DFT results

Al(CH₃)₃I* → Al(CH₃)₃* + I* on Al/Cu-terminated η2-CuAl(001) (axes b < c < a) by r2SCAN+rVV10//rev-vdW-DF2 (remark: the same calculation in rev-vdW-DF2 missed its lab check; only an estimate, as no saddle converged) → activation energy from the adsorbed reactant 0.48 eV
AlH(CH₃)₂* ⟶ AlH(CH₃)* + CH₃* on Al/Sc-terminated Al₃Sc(111) with a Cp areal density of 3.0 per nm², 2.03 nm² cell by optB88-vdW//rev-vdW-DF2 (remark: the same calculation in rev-vdW-DF2 missed its lab check on clean surfaces' barriers; the surface itself rearranges; may include a further rebuilding of the surface) → activation energy from the adsorbed reactant 0.78 eV, transition-state energy relative to the separately adsorbed products 0.95 eV, ETS relative to the gas-phase reactant -0.64 eV
reaction Ru(dmpd)2* → Ru(dmpd)* + dmpd* on Ru(10-11), dmpd: 2,4-dimethylpentadienyl by rev-vdW-DF2 (remark: this method missed its lab check; the path may rise further; only an estimate, as no saddle converged) → activation energy from the adsorbed reactant 0.19 eV, ETS relative to the gas-phase reactant -1.63 eV
the reaction Rh(cod)(Cp)* → Rh(Cp)* + cod* on Rh(211) precovered with 11.2 H per nm², 1.78 nm² cell, cod: 1,5-cyclooctadiene by RPBE//rev-vdW-DF2 (remark: an adsorbate's ring lies on the surface, and has nearly left its metal; DFT didn't follow the whole path; the reactant is unbound in this method, so this means little) → activation energy from the adsorbed reactant 2.15 eV
AlI₃(ads) → AlI₂(ads) + I(ads) over EtCp-precovered (3.0 per nm²) Al/Ni-terminated NiAl(110), 1.64 nm² cell by optB88-vdW//rev-vdW-DF2 (remark: the same calculation in rev-vdW-DF2 missed its lab check on clean surfaces' barriers; an adsorbed state may be short-lived; it may split as it lands; the saddle has no imaginary mode on a rigid slab) → activation energy from the adsorbed reactant 1.37 eV
reaction Si2H6* → 2 SiH3* on Si-terminated PtSi(011) (axes b < a < c) precovered with 3.8 CH2CHCH2 per nm², 1.58 nm² cell by optB88-vdW//rev-vdW-DF2 (remark: the same calculation in rev-vdW-DF2 missed its lab check on clean surfaces' barriers; the barrier may be too high, as the path starts above the reactants' lowest state) → activation energy from the adsorbed reactant 1.21 eV, transition-state energy relative to the separately adsorbed products 2.19 eV, ETS relative to the gas-phase reactant 0.68 eV, transition-state destabilisation relative to the clean surface, both energies referenced to the gas (positive = less stable) 0.48 eV
AlH₂Cl(ads) → AlHCl(ads) + H(ads) on RuAl(110) with mixed Al/Ru termination by optB88-vdW//rev-vdW-DF2 (remark: the same calculation in rev-vdW-DF2 missed its lab check) → activation energy from the adsorbed reactant 0.03 eV, ETS relative to the gas-phase reactant -3.63 eV
the reaction MeCpH* → (MeCp)* + H* on Hf/N-terminated HfN(100), MeCpH: 1-methylcyclopentadiene by optB88-vdW//rev-vdW-DF2 (remark: the same calculation in rev-vdW-DF2 missed its lab check) → activation energy from the adsorbed reactant 0.66 eV, ETS relative to the gas-phase reactant -1.22 eV
the reaction Mo(NH)(PF3)4* → Mo(PF3)4* + NH* on Mo/N-terminated β-Mo2N(001) by RPBE//rev-vdW-DF2 (remark: a bond is so stretched that an adsorbate may be little more than its pieces; further bonds break past the saddle) → activation energy from the adsorbed reactant 0.43 eV
the reaction SiHOCH(CH3)2* → CH3CH(CH3)O* + SiH* on Si/Ti-terminated C54-TiSi2(131) (axes a < b < c) by r2SCAN+rVV10//rev-vdW-DF2 (remark: the same calculation in rev-vdW-DF2 missed its lab check) → activation energy from the adsorbed reactant 0.13 eV
the reaction CH3NCH2* → CH3NCH* + H* on Si-terminated Mo5Si3(110) by optB88-vdW//rev-vdW-DF2 (remark: the same calculation in rev-vdW-DF2 missed its lab check; the barrier may be too low, as DFT didn't follow the whole path) → activation energy from the adsorbed reactant 1.18 eV, ETS relative to the gas-phase reactant -1.11 eV
reaction Ti(N(CH3)2)2Cl2* → Ti(CH3NCH2)(N(CH3)2)Cl2* + H* on Al-terminated γ-TiAl(110) precovered with 7.3 Cl per nm², 1.37 nm² cell by r2SCAN+rVV10//rev-vdW-DF2 (remark: the same calculation in rev-vdW-DF2 missed its lab check on clean surfaces' barriers; the surface itself rearranges; the layer rearranges into a lower form than its reference; the layer has a lower arrangement that the search missed; the barrier may be too high, as the path starts above the reactants' lowest state; counts from the reactant's rearranged layer; the top may be too high, as its layer is in a higher form than the reactant's; the search may have missed a lower arrangement of the layer; may include a further rebuilding of the surface; the layer is metastable; the barrier may be too low, as DFT didn't follow the whole path; the slab's lower magnetic state isn't used) → activation energy from the adsorbed reactant 0.83 eV